Computed values

Q: What does r²SCAN ΔSCF on r²SCAN+rVV10 geometries give for a Nb atom (in Cl2Nb; bonded to 2 Cl, and to 3 Si of the surface) of reacted NbCl5 (split into Cl2Nb (on Si) and 3 × Cl (on Si)) on bare Si(100) slab with p(2×2) dimer buckling (coverage 0.85 per nm²) (remark: its lab check passed, but had no case like this; its calibration, in a metal, may not carry over; other products may be lower; less sure, as electrons probably drifted into a level that the hole pulls down; less sure for a transition metal in a compound)?
A: The core-level Nb 3d5/2 binding energy (from the vacuum level of the adsorbate-free surface, calibrated to one measured line) is 209.62 eV.

Task: estimate the r²SCAN ΔSCF on r²SCAN+rVV10 geometries result for a surface Nb atom (bonded to 14 Nb; 2.2 Å below the surface's top heavy atom; one of 16 alike) of clean Nb(110) (remark: its lab check passed, but had no case like this).
Answer: core-level Nb 3d5/2 binding energy (from the Fermi level, calibrated to one measured line) 202.35 eV, core-level Nb 3d5/2 binding-energy shift (relative to the substrate's own line) 0.08 eV, initial-state part of the Nb 3d5/2 shift (relative to the substrate's own line) 0.02 eV and final-state (screening) part of the Nb 3d5/2 shift (relative to the substrate's own line) 0.06 eV

Task: estimate the r²SCAN ΔSCF on r²SCAN+rVV10 geometries result for a Nb atom (in Cl3Nb; bonded to 3 Cl, and to 2 Ru and 2 Al of the surface) of reacted NbCl5 (split into Cl3Nb (on Al and Ru) and 2 × Cl (on Al and Ru)) on bare (110) face of RuAl (coverage 1.00 per nm²) (remark: its lab check passed, but had no case like this; its calibration, in a metal, may not carry over; other products may be lower; less sure for a transition metal in a compound).
Answer: core-level Nb 3d5/2 binding energy (from the Fermi level, calibrated to one measured line) 204.53 eV

Q: What does RPBE ΔSCF on r²SCAN+rVV10 geometries give for a Nb atom (bonded to 5 Cl, and to 3 Ru of the surface) of intact adsorbed NbCl5 on clean Ru(0001) (coverage 0.99 per nm²) (remark: its lab check passed, but had no case like this; its calibration, in a metal, may not carry over; less sure for a transition metal in a compound)?
A: The core-level Nb 3d5/2 binding energy (from the Fermi level, calibrated to one measured line) is 204.14 eV.

Task: estimate the r²SCAN ΔSCF on r²SCAN+rVV10 geometries result for a Nb atom (bonded to 5 O) of gaseous pentaethoxoniobium (Nb(OEt)5) (isolated molecule) (remark: its lab check passed, but lacked some of these elements; its calibration, in a metal, may not carry over; less sure for a transition metal in a compound).
Answer: core-level Nb 3d5/2 binding energy (from the vacuum level, calibrated to one measured line) 212.08 eV